At the learned potential, on a structure that it relaxed and DFT didn't level, a (1 0 1)-oriented surface of AlIrSc in Pnma, #62 (slab: large) shows an E_ads(H) from an ML potential on its own relaxed geometry without DFT relaxation of -0.612 eV.
According to r2SCAN, a (2 1 1)-oriented surface of Tc₅Si₃ in I4/mcm, #140 has a γ_surf of 2.32 J/m^2.